Computed values

WC run on VMo2 (P2_1/m) finished: density of states within about 0.2 eV of the Fermi energy = 0.626 states/eV per atom
PBEsol run on CuAl (Cmcm) finished: density of states within about 0.2 eV of the Fermi energy = 0.261 states/eV per atom, mean magnitude of the group velocity on the Fermi surface = 10.69 10⁵ m/s
PBEsol run on epsilon-titanium(II) oxide, +0.75% equibiaxial strain in (0001) (remark: doubtful: the average over energy may be far from the value at the Fermi level itself, and can even change the other way) finished: density of states within about 0.2 eV of the Fermi energy = 0.149 states/eV per atom
rev-vdW-DF2 run on 1T-hafnium(IV) telluride (P-3m1) finished: density of states within about 0.2 eV of the Fermi energy = 0.291 states/eV per atom, mean magnitude of the group velocity on the Fermi surface = 4.603 10⁵ m/s, Hill shear modulus = 21.96 GPa, E_Hill = 52.48 GPa, stiffness matrix element C11 = 76.59 GPa, stiffness matrix element C12 = 14.35 GPa
LDA run on BaSrAl4Ge4 (Cmmm), strained +4.5% in shear between [100] and [001] finished: density of states within about 0.2 eV of the Fermi energy = 0.211 states/eV per atom
MVS run on MgZn2SeTe2 (Immm) finished: density of states within about 0.2 eV of the Fermi energy = 0.092 states/eV per atom
vdW-DF-C09 run on L12 VRh3, +0.8% equibiaxial strain in (001) (remark: doubtful: the average over energy may be far from the value at the Fermi level itself, and can even change the other way) finished: density of states within about 0.2 eV of the Fermi energy = 0.602 states/eV per atom
TM run on InPbSb (P63mc), +3% biaxial strain in the (0001) plane (remark: doubtful) finished: density of states within about 0.2 eV of the Fermi energy = 0.437 states/eV per atom
LDA run on Hf2Zr2Al3 (P6/mmm) finished: density of states within about 0.2 eV of the Fermi energy = 0.543 states/eV per atom
LDA run on Y2Pt6Al (C2/m), +1.5% biaxial strain parallel to (001), zero out-of-plane strain finished: density of states within about 0.2 eV of the Fermi energy = 0.434 states/eV per atom
SCAN+rVV10 run on BaSrNiSbO6 (F-43m), +2% biaxial strain parallel to (001), zero out-of-plane strain finished: density of states within about 0.2 eV of the Fermi energy = 0.169 states/eV per atom
MS1 run on InB3P4 (Cm) finished: density of states within about 0.2 eV of the Fermi energy = 0.197 states/eV per atom
mTASK run on V7Si (I4/mmm) finished: density of states within about 0.2 eV of the Fermi energy = 1.190 states/eV per atom
r²SCAN run on TbMnSb2 (P4/nmm), -1.2% biaxial strain in the (001) plane finished: density of states within about 0.2 eV of the Fermi energy = 1.002 states/eV per atom, spin polarization P close to the Fermi level = -44.46 %, largest atomic spin magnetic moment = 5.990 μ_B, mean in-plane normal stress in the tension-positive convention = -1.255 GPa
PBEsol run on Ti2Sn (P6_3/mmc), strained +2.4% in shear between [1-100] and [0001] (remark: doubtful: the average over energy may be far from the value at the Fermi level itself, and can even change the other way) finished: density of states within about 0.2 eV of the Fermi energy = 0.610 states/eV per atom
LDA run on Cd3SnS3Te (Amm2), at the lattice parameters of Pb3SnS3Te finished: density of states within about 0.2 eV of the Fermi energy = 0.078 states/eV per atom
PBEsol run on Hf6AlGa (P-6m2) finished: density of states within about 0.2 eV of the Fermi energy = 0.771 states/eV per atom
r²SCAN run on Cs2CuF4 (I4/mmm) finished: density of states within about 0.2 eV of the Fermi energy = 0.059 states/eV per atom, spin polarization P close to the Fermi level = -100 %, largest atomic spin magnetic moment = 0.775 μ_B
PBEsol run on WTi2Ge2Si4 (C2/m) finished: density of states within about 0.2 eV of the Fermi energy = 0.433 states/eV per atom
PBEsol run on Ta (Fm-3m) finished: density of states within about 0.2 eV of the Fermi energy = 1.200 states/eV per atom, mean magnitude of the group velocity on the Fermi surface = 5.758 10⁵ m/s
MGGAC run on LaYAg3Zn (Cm) finished: density of states within about 0.2 eV of the Fermi energy = 0.699 states/eV per atom
OFR2 run on NaS8 (Cm), at 1.5 GPa finished: density of states within about 0.2 eV of the Fermi energy = 0.248 states/eV per atom
optB86b-vdW run on AlTaNi2 (P4/mmm) finished: density of states within about 0.2 eV of the Fermi energy = 0.679 states/eV per atom
r²SCAN run on Zr4Ru2NiGa (R-3m), +1.6% [0001] uniaxial strain, lateral dimensions fixed finished: density of states within about 0.2 eV of the Fermi energy = 0.751 states/eV per atom, E_strained − E_unstrained = 2.666 meV atom⁻¹, uniaxial stress (+ tensile, − compressive) = 3.079 GPa